Calculated properties

Cd3Zn3S4Te2 (Cm), neutral Te_{Zn} (site 1 of 3), supercell size: 36 atoms, reference: pure elements by DFT (r2SCAN) -> defect formation energy 2.7 eV
nickel tin oxide NiSnO3 (R-3), (0001) surface, 9.2 Å thin film by WC -> VBM depth below vacuum 5.4 eV
L10 AuCu (P4/mmm), Ti_{Cu}, substitution level 1/16 by DFT (LDA) -> DOS within ~0.4 eV of E_F 0.341 states/eV per atom
TiV5 intermetallic (C2/m), (110) surface, 14.5 Å thin film by DFT (LDA) (remark: doubtful: it includes the strain energy of another functional's geometry) -> E_surf 2.7 J/m²
ZrAu (P4/mmm), Li substituting for Au, 1 in 16 by PET-MAD-S 1.6 (machine-learned potential) -> substitution energy 1.0 eV
Mg2Zn2STe3 (Pm), neutral V_{Mg} (next to 4 Te), supercell of 32 atoms by DFT (r2SCAN) (remark: doubtful: the moment doesn't fit the electron count, so bands are partly filled on this k-mesh) -> total magnetization of the cell 1.782 Bohr magnetons, largest on-site spin moment 0.229 Bohr magnetons
Pt4AuCu intermetallic (P4/mmm) by EAM (force field) -> min. optical phonon freq. at Γ (imag. as negative) 44.86 cm-1
LuSc3Nb4Si4 (I4mm) by DFT-PBEsol (remark: doubtful: the cell and its end members may not have kept one structure) -> mixing energy relative to ScNbSi and LuNbSi in the P4/nmm structure 3.093 meV/atom
ordered Zr0.75Ti0.25Te2 (R-3m), sheet, 1-layer slab by SevenNet-0 (machine-learned potential) (remark: doubtful: it includes the strain energy of another functional's geometry) -> formation energy per atom -0.9 eV atom⁻¹
thallium iodide TlI3 (Pnma), (010) surface, 6.2 Å thin film by hybrid DFT (HSE06) -> E_surf 0.0 J/m²
titanium niobium nitride Ti4NbN4 (I4/m) by HSE03 -> computed band gap 0.0 eV
Sr4Zn4BiAs3F4 (I4mm) by DFT-PBEsol -> cell volume per atom 20 Å^3/atom
TaCoCuAl intermetallic (F-43m) by DFT-PBEsol -> min. optical phonon freq. at Γ (imag. as negative) 144.0 cm-1
ruthenium nickel silicide RuNi3Si4 (R3), Sb_{Si} (next to 6 Ni, 1 Ru and 6 Si), substitution level 1/16 by hybrid DFT (HSE06) -> substitution energy 2.2 eV
PdSe6Cl2 (P21/c), Te substituting for Cl, 25% Te by r²SCAN+D3(BJ) -> unit cell dimension a 4.186 Å, b-axis lattice constant 8.511 Å, length of lattice vector c 13.65 Å, mean distance between the dopant and the closest atom 2.567 Å, relative change in volume per atom -1.612 %
indium zirconium iodide In2ZrI6 (R-3), sheet, 2-layer-thick film by rVV10 -> computed min. direct gap 1.399 eV
Co2NiAl3 intermetallic (P3m1), neutral V_{Ni}, supercell of 54 atoms by DFT (r2SCAN) -> average outward displacement of the defect's nearest neighbors -0.018 Å
Nb5Al intermetallic (Cmmm), (010) surface, 20.4 Å thin film by DFT (LDA) -> DOS within ~0.2 eV of E_F 1.014 states/eV per atom
Zr4Rh4SbAs3 (P-43m) by hybrid DFT (HSE06) -> formation energy per atom -1.3 eV atom⁻¹
Nb3Mo2Ru, (010) film, about 14 Å thick ({110} on the underlying cubic axes), with Co for the outermost Ru by DFT-PBEsol -> net magnetization 0.0 Bohr magnetons per atom
Sc2Pt3Al intermetallic (R-3m), Hf_{Sc}, dopant: Hf, 6.25% by DFT (r2SCAN) -> unit cell dimension a 5.397 Å, length of lattice vector c 12.05 Å, average distance from the dopant site to its 16 nearest neighbors 3.105 Å, relative change in volume per atom -0.015 %
Hf2SnS3Se3 (P3m1), In substituting for Sn, 1 in 4 by r²SCAN+rVV10 (remark: doubtful) -> total magnetization of the cell 0.372 Bohr magnetons, largest on-site spin moment 0.056 Bohr magnetons
NbW2Mo2S10 (Cm), sheet, 2 layers by DFT (LDA) -> DOS within ~0.2 eV of E_F 0.254 states/eV per atom
Ni4Cu4AlIn5 intermetallic (Amm2) by DFT (r2SCAN) -> formation energy per atom -0.1 eV atom⁻¹
Tl2SeBr6 (I4/m), neutral Se_{Br} (site 1 of 2), supercell of 36 atoms by DSH (remark: doubtful) -> computed largest energy gap near the Fermi level 1.820 eV
Ti5MoCu2 (I4/mmm), (100) surface, 8.9 Å film by DFT (r2SCAN) -> average nearest-neighbor distance ⟨d_NN⟩ 2.587 Å, slab thickness d between the centres of the outermost atoms 6.895 Å, smallest interatomic separation 2.541 Å
Nb (P63/mmc), (10-10) surface, 14.1 Å film by r²SCAN+rVV10 -> WF 4.1 eV [experiment: Nb (bcc, Im-3m): work function = 4.3 eV]
copper niobium oxide Cu3Nb2O8 (P-1), Ga_{Nb}, substitution level 1/4 by DFT-PBEsol (remark: not the ground state; doubtful: the moment doesn't fit the electron count, so bands are partly filled on this k-mesh) -> DOS within ~0.4 eV of E_F 0.302 states/eV per atom, spin polarization around the Fermi energy 8.89 %, total magnetization of the cell 3.57 Bohr magnetons, largest on-site spin moment 0.521 Bohr magnetons
Ti3Fe2Pd intermetallic, (110) film, thickness: approx. 8 Å, indexing: ordered cell, substitution: Ru for outermost Fe by DFT-PBEsol -> WF 4.6 eV
HfZr3Ti4Mn4Ru4 (P-43m) by DFT-PBEsol -> net magnetization 0.1 Bohr magnetons per atom
barium copper oxide Ba2Cu2O3 (C2/m) by r²SCAN+D4 -> formation energy per atom -1.8 eV atom⁻¹
WSTe (Pm), sheet, 2-layer-thick film by sX-LDA -> VBM depth below vacuum 5.3 eV